Relaxed structures from a DFT study of interstitial O near the interface of SiO2 on the polar faces of GaN

They can include metastable forms and reference structures, such as a clean host or a free molecule. Learned potentials proposed many of the starting structures, and made any amorphous part.

A periodic cell (Ga79H6N75O74Si33), relaxed in r2SCAN:
267
Lattice="11.4786 0 0 -0.4415 11.4701 0 0.483 -0.349 25.1699" pbc="T T T"
N 2.304 8.86 0.423
N 8.46 7.22 0.493
N 4.591 11.122 0.587
N 9.382 4.196 0.69
N 6.245 4.894 0.723
N 3.224 5.742 0.704
N 0.122 6.498 0.693
N 5.412 8.02 0.676
N 1.892 0.468 0.832
N 1.019 3.476 0.821
N 10.713 9.57 0.808
N 7.72 10.361 0.823
N 10.315 1.198 0.899
N 7.199 1.935 0.888
N 4.107 2.73 0.95
Ga 8.006 5.453 1.235
Ga 10.255 7.744 1.244
Ga 4.073 9.357 1.209
Ga 3.719 0.891 1.344
Ga 11.139 4.753 1.321
Ga 1.884 7.074 1.252
Ga 7.197 8.559 1.32
Ga 1.03 10.099 1.309
Ga 6.756 0.116 1.365
Ga 8.978 2.441 1.423
Ga 2.766 4.006 1.429
Ga 4.997 6.213 1.364
Ga 0.572 1.714 1.479
Ga 5.875 3.199 1.502
Ga 9.454 10.889 1.471
N 8.048 5.521 3.223
N 1.905 7.054 3.234
N 10.252 7.779 3.232
N 4.092 9.321 3.208
N 6.748 0.116 3.318
N 3.68 0.898 3.323
N 11.172 4.738 3.279
N 4.99 6.26 3.306
N 7.189 8.545 3.272
N 1.022 10.078 3.269
N 0.594 1.686 3.396
N 8.955 2.457 3.398
N 5.862 3.205 3.413
N 2.768 3.983 3.362
N 9.415 10.84 3.391
Ga 9.391 4.289 3.838
Ga 3.219 5.777 3.943
Ga 0.129 6.537 3.894
Ga 8.508 7.276 3.938
Ga 5.414 8.055 3.919
Ga 2.349 8.823 3.922
Ga 10.744 9.543 3.94
Ga 1.915 0.382 3.963
Ga 10.307 1.157 3.979
Ga 7.165 1.897 3.965
Ga 4.086 2.685 4.002
Ga 1.002 3.479 3.983
Ga 6.319 5.001 3.972
Ga 7.634 10.323 3.968
Ga 4.541 11.08 3.954
O 9.448 4.502 5.729
N 1.89 0.387 5.917
N 10.318 1.105 5.911
N 7.119 1.872 5.882
N 0.979 3.463 5.917
N 6.336 4.988 5.923
N 3.238 5.757 5.89
N 0.148 6.535 5.862
N 8.508 7.289 5.9
N 5.428 8.042 5.892
N 2.35 8.831 5.881
N 10.757 9.546 5.889
N 7.632 10.326 5.923
N 4.528 11.076 5.913
N 4.085 2.694 5.953
Ga 8.896 2.249 6.435
Ga 11.189 4.761 6.547
Ga 1.923 7.045 6.503
Ga 10.281 7.787 6.54
Ga 6.73 0.101 6.59
Ga 3.649 0.89 6.558
Ga 0.579 1.673 6.568
Ga 5.886 3.205 6.572
Ga 2.753 3.988 6.556
Ga 8.045 5.533 6.63
Ga 4.996 6.261 6.574
Ga 7.186 8.553 6.577
Ga 4.107 9.3 6.573
Ga 1.017 10.081 6.576
Ga 9.416 10.783 6.563
N 9.004 3.183 7.965
N 8.735 1.808 8.44
N 1.97 7.058 8.429
N 6.651 0.032 8.536
N 3.626 0.895 8.512
N 0.582 1.663 8.522
N 5.847 3.209 8.516
N 2.714 3.997 8.495
N 11.233 4.82 8.469
N 4.999 6.25 8.535
N 10.287 7.786 8.495
N 7.174 8.586 8.539
N 4.106 9.274 8.543
N 9.45 10.689 8.508
N 8.016 5.666 8.572
N 1.024 10.089 8.559
Ga 0.22 6.575 9.024
Ga 10.303 1.029 9.052
Ga 4.044 2.723 9.072
Ga 9.441 4.477 9.146
Ga 4.476 11.075 9.149
Ga 1.897 0.399 9.234
Ga 7.034 1.823 9.182
Ga 0.957 3.463 9.182
Ga 6.298 4.973 9.237
Ga 3.226 5.76 9.177
Ga 8.513 7.381 9.224
Ga 5.457 8.013 9.21
Ga 2.341 8.791 9.157
Ga 10.772 9.504 9.23
Ga 7.651 10.351 9.179
N 10.264 1.164 10.921
N 0.237 6.532 10.89
N 3.985 2.755 10.958
N 9.363 4.218 11.05
N 7.094 1.942 11.121
N 3.232 5.761 11.102
N 2.374 8.792 11.108
N 7.739 10.374 11.137
N 4.517 11.135 11.135
N 0.9 3.43 11.21
N 8.52 7.289 11.203
N 5.49 8.046 11.239
N 1.931 0.405 11.296
N 6.224 4.951 11.254
N 10.8 9.48 11.271
Ga 4.128 9.325 11.516
Ga 8.921 2.402 11.613
Ga 11.118 4.844 11.618
Ga 6.784 0.146 11.733
Ga 0.446 1.573 11.727
Ga 5.712 3.123 11.748
Ga 10.36 7.597 11.7
Ga 9.543 10.897 11.714
Ga 3.746 1.045 11.759
Ga 2.718 3.998 11.795
Ga 8.019 5.457 11.77
Ga 1.907 6.994 11.807
Ga 7.271 8.625 11.911
Ga 1.101 10.033 11.931
Ga 4.921 6.26 11.958
O 10.639 6.031 13.07
O 10.968 0.308 13.221
O 4.864 2.043 13.224
H 2.718 3.941 13.321
H 1.704 6.916 13.316
O 8.967 2.009 13.396
O 6.613 -0.175 13.471
O 8.182 5.306 13.559
O 7.405 8.944 13.707
O 1.474 9.768 13.677
O 4.808 6.36 13.786
Si 9.6 5.582 14.25
Si 9.82 0.944 14.252
Si 7.066 10.363 14.426
Si 4.955 2.427 14.825
O 8.479 11.15 14.756
O 6.059 3.638 14.877
O 3.192 8.089 14.9
O 10.123 4.261 14.99
Si 2.4 9.498 14.951
O 3.55 10.656 14.966
Si 3.944 6.673 15.116
O 3.506 2.919 15.346
O 2.82 5.496 15.328
O 9.62 6.845 15.266
O 10.569 1.694 15.474
O 0.975 3.516 15.681
O 6.104 10.243 15.741
O 5.434 1.208 15.761
Si 10.889 3.214 15.946
Si 2.488 4.032 15.933
O 7.378 5.842 16.031
Si 4.738 11.087 15.989
Si 6.782 4.315 16.165
O 1.552 9.556 16.313
Si 8.522 6.954 16.435
O 4.799 6.788 16.531
O 7.908 3.295 16.708
O 8.19 8.532 16.658
O 10.509 9.875 16.85
O 5.629 4.445 17.303
O 10.356 3.356 17.488
O 2.619 4.115 17.52
Si 0.5 9.593 17.51
Si 9.03 9.658 17.485
O 4.221 10.807 17.494
O 8.124 10.986 17.679
Si 5.277 5.94 17.851
O 9.124 6.477 17.861
Si 8.822 3.208 18.054
O 0.522 8.17 18.305
O 0.916 10.798 18.532
O 6.608 6.44 18.681
O 8.574 1.827 18.837
Si 2.752 4.873 18.92
O 4.067 5.829 18.911
Si 4.88 -0.174 19.022
Si 8.015 0.321 18.991
O 9.385 9.202 19.007
O 6.425 0.274 19.137
O 8.357 4.372 19.093
Si 8.142 5.981 19.056
O 1.463 5.806 19.206
O 3.997 1.164 19.28
Si 0.997 7.305 19.594
O 2.915 3.666 19.962
O 4.036 10.05 20.005
Si 1.201 -0.131 20.06
O 2.272 8.054 20.242
O 1.648 1.411 20.277
Si 3.13 2.106 20.285
O 8.152 11.081 20.338
Si 9.439 10.111 20.357
O 8.604 6.636 20.451
O 10.701 11.111 20.484
O 11.24 7.136 20.651
Si 2.878 9.384 20.938
O 1.692 10.478 21.055
Si 9.778 7.371 21.291
O 9.493 8.958 21.474
O 3.962 2.197 21.665
O 5.36 0.039 22.312
O 3.259 8.942 22.463
Si 4.841 1.475 22.791
O 9.671 6.755 22.814
O 5.74 8.959 23.393
O 4.922 4.47 23.485
O 11.07 4.589 23.531
O 2.331 5.044 23.545
O 1.131 7.652 23.482
O 6.056 2.237 23.56
O 9.783 2.228 23.607
O 8.369 4.413 23.617
O 6.981 6.563 23.641
O 1.127 1.192 23.718
O 7.79 -0.242 23.788
O 4.282 6.91 23.788
O 8.323 8.641 23.805
Si 2.296 8.705 23.767
Ga 5.602 10.699 23.762
O 9.916 10.656 23.812
O 3.708 1.026 23.934
Ga 6.606 4.007 23.945
Ga 0.767 5.906 23.902
Si 8.534 7.058 23.925
O 1.638 10.2 23.859
Si 9.796 3.768 24.031
Ga 10.863 0.894 24.09
Si 3.781 5.383 24.075
Si 5.741 7.559 24.075
Si 2.318 0.277 24.242
Si 8.447 10.173 24.224
H 7.658 1.554 25.031
H 1.523 3.07 24.968
H 11.147 9.337 24.961
H 4.661 2.402 25.104

A periodic cell (Ga79H6N75O74Si33), relaxed in r2SCAN:
267
Lattice="11.4786 0 0 -0.4415 11.4701 0 0.483 -0.349 25.1699" pbc="T T T"
N 8.453 7.235 0.447
N 2.304 8.838 0.434
N 9.48 4.096 0.552
N 4.603 11.116 0.612
N 6.237 4.897 0.696
N 3.223 5.727 0.711
N 0.101 6.464 0.698
N 5.41 8.012 0.691
N 1.903 0.446 0.85
N 1.049 3.445 0.839
N 10.71 9.537 0.834
N 7.724 10.362 0.834
N 10.333 1.17 0.877
N 7.211 1.943 0.9
N 4.145 2.721 0.977
Ga 8.076 5.369 0.991
Ga 4.07 9.35 1.218
Ga 11.146 4.71 1.339
Ga 1.865 7.051 1.251
Ga 10.225 7.703 1.257
Ga 7.194 8.556 1.323
Ga 1.029 10.076 1.315
Ga 6.764 0.13 1.385
Ga 3.73 0.885 1.353
Ga 9.004 2.424 1.417
Ga 2.787 3.987 1.437
Ga 4.997 6.206 1.372
Ga 0.576 1.69 1.494
Ga 5.915 3.223 1.53
Ga 9.464 10.879 1.484
N 8.5 5.219 2.811
N 1.842 7.061 3.241
N 4.075 9.332 3.224
N 6.736 0.171 3.347
N 3.681 0.891 3.337
N 11.26 4.675 3.302
N 4.873 6.294 3.316
N 10.223 7.778 3.26
N 7.148 8.638 3.28
N 1.021 10.068 3.281
N 0.602 1.655 3.418
N 8.996 2.348 3.376
N 5.879 3.221 3.449
N 2.803 3.969 3.374
N 9.424 10.822 3.414
O 7.567 5.941 3.668
Ga 9.513 4.122 3.923
Ga 0.079 6.498 3.9
Ga 5.392 8.068 3.928
Ga 2.337 8.813 3.932
Ga 1.923 0.364 3.97
Ga 10.32 1.124 4.032
Ga 7.214 1.935 4.015
Ga 4.092 2.662 4.012
Ga 1.057 3.437 4.002
Ga 3.131 5.789 3.95
Ga 8.5 7.506 4.047
Ga 10.757 9.54 3.954
Ga 7.618 10.388 3.975
Ga 4.543 11.087 3.966
Ga 6.037 4.994 4.111
N 1.893 0.379 5.927
N 0.994 3.456 5.937
N 9.356 4.254 5.869
N 3.199 5.768 5.904
N 0.104 6.524 5.881
N 5.415 8.054 5.91
N 2.34 8.828 5.9
N 10.745 9.564 5.913
N 7.625 10.345 5.937
N 4.541 11.095 5.934
N 10.286 1.163 5.981
N 7.166 1.932 5.954
N 4.069 2.691 5.965
N 6.233 5 6.013
N 8.502 7.336 5.971
Ga 8.935 2.46 6.536
Ga 11.136 4.731 6.525
Ga 8.03 5.525 6.55
Ga 1.882 7.042 6.515
Ga 6.747 0.144 6.582
Ga 3.643 0.892 6.571
Ga 0.593 1.669 6.578
Ga 5.839 3.202 6.604
Ga 2.741 3.996 6.572
Ga 4.937 6.297 6.623
Ga 10.277 7.806 6.576
Ga 7.159 8.581 6.613
Ga 4.099 9.318 6.583
Ga 1.011 10.084 6.588
Ga 9.408 10.823 6.563
N 1.916 7.047 8.444
N 6.755 0.142 8.541
N 3.634 0.902 8.523
N 0.599 1.666 8.535
N 8.913 2.457 8.466
N 5.831 3.221 8.54
N 2.709 4.012 8.513
N 11.128 4.714 8.472
N 8.02 5.512 8.537
N 10.258 7.802 8.521
N 9.425 10.81 8.512
N 4.967 6.284 8.575
N 7.178 8.567 8.569
N 4.115 9.319 8.56
N 1.007 10.093 8.567
Ga 10.259 1.176 9.026
Ga 0.15 6.517 9.013
Ga 4.034 2.727 9.089
Ga 9.357 4.226 9.128
Ga 4.536 11.133 9.145
Ga 1.899 0.396 9.245
Ga 7.161 1.948 9.152
Ga 0.963 3.459 9.194
Ga 6.256 4.989 9.244
Ga 3.194 5.773 9.205
Ga 8.498 7.282 9.203
Ga 5.442 8.037 9.24
Ga 2.325 8.795 9.158
Ga 10.74 9.547 9.229
Ga 7.665 10.348 9.192
N 10.221 1.185 10.904
N 0.217 6.519 10.876
N 3.972 2.762 10.971
N 7.118 1.957 11.099
N 9.343 4.209 11.068
N 3.21 5.765 11.127
N 2.363 8.799 11.108
N 7.731 10.37 11.138
N 4.525 11.153 11.13
N 0.887 3.43 11.218
N 8.497 7.269 11.185
N 1.919 0.408 11.299
N 6.206 4.958 11.26
N 5.471 8.056 11.256
N 10.78 9.488 11.267
Ga 4.114 9.345 11.512
Ga 11.093 4.841 11.61
Ga 6.79 0.163 11.722
Ga 0.422 1.574 11.719
Ga 8.914 2.42 11.679
Ga 5.71 3.122 11.737
Ga 10.339 7.593 11.678
Ga 9.529 10.911 11.697
Ga 3.738 1.049 11.762
Ga 2.701 3.999 11.815
Ga 8.006 5.449 11.777
Ga 1.879 7.001 11.807
Ga 7.263 8.619 11.905
Ga 1.085 10.037 11.931
Ga 4.904 6.266 11.973
O 10.621 6.039 13.059
O 10.962 0.339 13.197
O 4.879 2.041 13.218
H 2.7 3.931 13.339
H 1.655 6.942 13.314
O 8.938 2 13.444
O 6.645 -0.158 13.463
O 8.176 5.295 13.567
O 7.404 8.938 13.699
O 1.468 9.783 13.674
O 4.803 6.357 13.799
Si 9.597 5.578 14.248
Si 9.824 0.937 14.266
Si 7.076 10.36 14.419
Si 4.961 2.429 14.82
O 8.505 11.123 14.754
O 6.06 3.643 14.87
O 3.178 8.087 14.889
Si 2.397 9.504 14.945
O 10.138 4.254 14.973
O 3.558 10.653 14.954
Si 3.933 6.676 15.124
O 3.512 2.919 15.339
O 2.814 5.496 15.336
O 9.62 6.838 15.266
O 10.581 1.686 15.482
O 0.981 3.509 15.69
O 6.108 10.246 15.729
O 5.438 1.208 15.755
Si 10.893 3.213 15.946
Si 2.494 4.028 15.939
O 7.365 5.857 16.024
Si 4.742 11.087 15.983
Si 6.778 4.327 16.157
O 1.555 9.566 16.309
Si 8.517 6.959 16.43
O 4.785 6.801 16.538
O 8.192 8.539 16.647
O 7.907 3.312 16.699
O 10.512 9.881 16.839
O 5.621 4.454 17.293
O 10.351 3.363 17.482
O 2.63 4.103 17.525
Si 0.5 9.59 17.504
Si 9.032 9.666 17.474
O 4.22 10.807 17.486
O 8.124 10.993 17.667
Si 5.269 5.945 17.852
O 9.116 6.48 17.855
Si 8.817 3.216 18.048
O 0.517 8.157 18.282
O 0.917 10.785 18.534
O 6.601 6.446 18.677
O 8.564 1.833 18.824
Si 2.753 4.866 18.925
O 4.064 5.826 18.916
Si 4.876 -0.176 19.017
Si 8.011 0.325 18.981
O 9.386 9.211 18.996
O 6.421 0.271 19.127
O 8.351 4.377 19.089
Si 8.134 5.986 19.051
O 1.461 5.799 19.199
O 3.997 1.165 19.277
Si 0.99 7.3 19.579
O 2.921 3.664 19.972
O 4.027 10.05 20
Si 1.199 -0.133 20.058
O 2.263 8.059 20.22
O 1.643 1.41 20.263
Si 3.126 2.1 20.287
Si 9.437 10.119 20.347
O 8.149 11.086 20.326
O 8.595 6.645 20.441
O 10.697 11.119 20.476
O 11.233 7.137 20.634
Si 2.87 9.379 20.934
O 1.687 10.478 21.059
Si 9.774 7.379 21.277
O 9.495 8.965 21.46
O 3.94 2.168 21.677
O 5.358 0.02 22.32
O 3.246 8.916 22.451
Si 4.833 1.454 22.796
O 9.651 6.777 22.8
O 9.856 2.184 23.435
O 11.058 4.607 23.392
O 5.699 8.96 23.425
O 4.912 4.461 23.466
O 1.131 7.629 23.497
O 6.048 2.221 23.556
O 8.374 4.344 23.625
O 2.324 5.023 23.561
O 6.978 6.57 23.633
O 1.157 1.172 23.719
O 7.786 -0.216 23.812
O 4.275 6.896 23.799
Si 2.3 8.68 23.769
O 8.274 8.681 23.769
O 9.921 10.638 23.813
Ga 5.605 10.703 23.784
Si 9.848 3.706 23.921
Ga 6.592 3.984 23.929
Ga 0.751 5.878 23.897
Si 8.52 7.111 23.901
O 1.65 10.178 23.873
O 3.728 1.002 23.963
Ga 10.887 0.876 24.069
Si 3.776 5.365 24.081
Si 5.731 7.551 24.087
Si 8.445 10.194 24.234
Si 2.333 0.254 24.26
H 7.647 1.563 25.043
H 1.551 3.033 24.986
H 11.142 9.3 24.986
H 4.713 2.39 25.131

A periodic cell (Ga79H6N75O74Si33, charge -2), relaxed in r2SCAN:
267
Lattice="11.4786 0 0 -0.4415 11.4701 0 0.483 -0.349 25.1699" pbc="T T T"
N 8.404 7.317 0.285
N 2.293 8.838 0.449
N 9.423 4.064 0.461
N 4.584 11.115 0.641
N 6.276 4.877 0.714
N 3.232 5.712 0.734
N 0.132 6.458 0.708
N 5.383 7.986 0.685
N 7.704 10.342 0.805
N 1.869 0.44 0.872
N 10.301 1.166 0.886
N 7.171 1.918 0.911
N 0.968 3.487 0.909
Ga 8.105 5.459 0.947
N 10.677 9.465 0.898
N 4.101 2.725 0.992
Ga 4.062 9.335 1.233
Ga 1.864 7.042 1.273
Ga 7.199 8.517 1.285
Ga 0.985 10.051 1.345
Ga 6.761 0.104 1.41
Ga 3.702 0.881 1.377
Ga 8.969 2.444 1.386
Ga 5.015 6.177 1.383
Ga 10.159 7.538 1.425
Ga 0.542 1.713 1.51
Ga 5.883 3.207 1.542
Ga 2.728 3.988 1.471
Ga 10.992 4.792 1.451
Ga 9.457 10.848 1.479
N 9.151 5.897 2.412
N 4.12 9.309 3.241
N 8.949 2.529 3.348
N 4.966 6.243 3.331
N 1.921 7.063 3.262
N 7.217 8.499 3.25
N 1.065 10.1 3.307
N 6.779 0.122 3.369
N 3.689 0.876 3.355
N 0.59 1.676 3.438
N 2.805 3.964 3.407
N 11.28 4.715 3.407
N 10.38 7.906 3.401
N 9.421 10.89 3.419
N 5.85 3.171 3.458
Ga 9.372 4.404 3.845
Ga 8.578 7.169 3.828
Ga 0.142 6.546 3.95
Ga 5.449 8.028 3.931
Ga 2.364 8.822 3.944
Ga 1.919 0.384 3.981
Ga 10.268 1.23 4.012
Ga 7.221 1.929 4.015
Ga 4.08 2.646 4.029
Ga 1.041 3.458 4.043
Ga 3.185 5.778 3.966
Ga 10.783 9.623 4.006
Ga 7.663 10.285 3.967
Ga 4.566 11.072 3.971
Ga 6.059 4.921 4.195
O 7.781 5.42 4.326
N 1.895 0.379 5.945
N 9.428 4.225 5.929
N 3.195 5.769 5.924
N 0.135 6.53 5.937
N 8.53 7.329 5.925
N 5.428 8.035 5.92
N 2.358 8.832 5.921
N 7.636 10.323 5.936
N 4.552 11.087 5.947
N 10.28 1.17 5.974
N 7.177 1.923 5.964
N 4.062 2.66 5.987
N 1.022 3.445 5.981
N 10.762 9.599 5.965
N 6.116 4.944 6.138
Ga 8.013 5.497 6.396
Ga 8.953 2.482 6.535
Ga 11.153 4.726 6.538
Ga 1.892 7.046 6.533
Ga 10.264 7.807 6.535
Ga 6.769 0.129 6.569
Ga 3.644 0.874 6.577
Ga 0.588 1.666 6.577
Ga 5.824 3.155 6.646
Ga 2.76 3.99 6.583
Ga 7.207 8.535 6.572
Ga 4.124 9.306 6.582
Ga 1.026 10.085 6.601
Ga 9.409 10.835 6.557
Ga 4.916 6.293 6.663
N 6.765 0.129 8.545
N 3.638 0.891 8.54
N 0.601 1.657 8.549
N 8.916 2.443 8.482
N 2.724 4.008 8.535
N 11.146 4.712 8.505
N 8.015 5.501 8.527
N 1.932 7.045 8.47
N 10.262 7.8 8.518
N 9.425 10.815 8.522
N 5.833 3.186 8.586
N 4.96 6.288 8.62
N 7.188 8.557 8.561
N 4.127 9.314 8.574
N 1.021 10.087 8.588
Ga 10.26 1.175 9.03
Ga 0.153 6.521 9.002
Ga 4.035 2.715 9.104
Ga 9.352 4.231 9.096
Ga 4.548 11.126 9.139
Ga 1.902 0.389 9.241
Ga 7.176 1.929 9.16
Ga 0.972 3.456 9.187
Ga 6.272 4.981 9.216
Ga 3.197 5.768 9.227
Ga 8.501 7.257 9.167
Ga 5.462 8.034 9.239
Ga 2.337 8.79 9.163
Ga 10.739 9.541 9.204
Ga 7.671 10.33 9.181
N 10.229 1.18 10.918
N 0.224 6.521 10.876
N 3.97 2.753 10.99
N 7.127 1.943 11.116
N 9.347 4.198 11.06
N 2.372 8.793 11.12
N 7.735 10.36 11.143
N 4.533 11.145 11.136
N 0.897 3.424 11.223
N 3.209 5.757 11.154
N 8.502 7.261 11.187
N 1.924 0.402 11.308
N 6.209 4.949 11.265
N 5.482 8.05 11.271
N 10.785 9.487 11.262
Ga 4.124 9.336 11.504
Ga 11.094 4.833 11.583
Ga 10.34 7.597 11.643
Ga 6.796 0.151 11.722
Ga 0.434 1.577 11.701
Ga 8.922 2.419 11.68
Ga 5.718 3.117 11.722
Ga 9.534 10.902 11.69
Ga 3.741 1.036 11.759
Ga 2.7 3.99 11.828
Ga 8.013 5.437 11.759
Ga 1.877 6.997 11.814
Ga 7.274 8.608 11.903
Ga 1.086 10.031 11.916
Ga 4.914 6.255 11.964
O 10.648 5.998 13.059
O 10.948 0.307 13.215
O 4.881 2.025 13.226
H 1.645 6.951 13.322
H 2.683 3.917 13.354
O 6.648 -0.154 13.472
O 8.949 2.003 13.456
O 8.189 5.261 13.557
O 7.4 8.938 13.708
O 1.458 9.796 13.671
O 4.802 6.342 13.802
Si 9.609 5.562 14.229
Si 9.823 0.927 14.269
Si 7.072 10.358 14.424
Si 4.964 2.425 14.813
O 8.491 11.128 14.785
O 6.062 3.641 14.861
O 3.18 8.094 14.868
Si 2.396 9.508 14.926
O 3.554 10.661 14.948
O 10.136 4.266 15.016
Si 3.925 6.678 15.11
O 9.608 6.851 15.218
O 3.518 2.921 15.344
O 2.804 5.501 15.347
O 10.584 1.68 15.488
O 0.983 3.501 15.712
O 6.096 10.243 15.735
O 5.438 1.212 15.766
Si 2.497 4.026 15.94
Si 10.893 3.204 15.958
O 7.344 5.886 15.988
Si 4.734 11.091 15.981
Si 6.778 4.349 16.131
O 1.562 9.558 16.295
Si 8.51 6.979 16.38
O 4.769 6.82 16.53
O 8.197 8.561 16.612
O 7.913 3.348 16.689
O 10.518 9.904 16.81
O 5.623 4.472 17.271
Si 9.033 9.694 17.437
O 10.351 3.345 17.498
O 2.653 4.093 17.526
Si 0.502 9.599 17.482
O 4.196 10.814 17.482
O 8.128 11.023 17.642
Si 5.268 5.961 17.83
O 9.113 6.483 17.797
Si 8.808 3.235 18.045
O 0.505 8.165 18.256
O 0.933 10.796 18.503
O 6.602 6.473 18.638
O 8.521 1.855 18.816
Si 2.767 4.872 18.918
O 4.076 5.834 18.907
Si 4.86 -0.169 19.013
Si 8 0.334 18.963
Si 8.136 6.017 19.009
O 9.382 9.236 18.955
O 6.413 0.254 19.104
O 8.352 4.408 19.077
O 1.474 5.811 19.158
O 4.013 1.193 19.272
Si 0.99 7.306 19.551
Si 1.196 -0.11 20.023
O 2.937 3.682 19.977
O 3.996 10.068 19.998
O 1.65 1.429 20.222
O 2.254 8.076 20.186
Si 3.132 2.114 20.29
Si 9.448 10.149 20.305
O 8.14 11.09 20.301
O 11.12 -0.283 20.389
O 8.588 6.723 20.368
O 11.23 7.113 20.585
Si 2.841 9.389 20.938
O 1.647 10.483 21.037
Si 9.781 7.403 21.233
O 9.583 9.002 21.406
O 3.917 2.16 21.69
O 5.334 0.01 22.329
O 3.21 8.916 22.439
O 9.589 6.804 22.725
Si 4.804 1.437 22.818
O 9.906 2.189 23.323
O 11.011 4.659 23.347
O 8.336 4.289 23.498
O 4.922 4.47 23.491
O 1.148 7.594 23.479
O 5.596 8.978 23.476
O 6.011 2.207 23.57
O 2.315 4.972 23.587
O 6.924 6.615 23.554
O 8.189 8.767 23.593
O 1.143 1.154 23.723
O 7.752 -0.176 23.818
O 4.218 6.885 23.796
Si 8.458 7.203 23.807
Si 2.291 8.66 23.789
Ga 5.577 10.722 23.826
O 9.893 10.66 23.803
Si 9.824 3.702 23.855
Ga 6.598 3.963 23.94
O 1.64 10.162 23.881
O 3.702 0.98 23.975
Ga 0.746 5.852 23.951
Ga 10.867 0.894 24.084
Si 3.761 5.343 24.11
Si 5.675 7.547 24.088
Si 8.414 10.219 24.211
Si 2.305 0.236 24.29
H 11.112 9.166 25.047
H 7.594 1.527 25.057
H 4.655 2.397 25.147
H 1.457 3.112 25.055
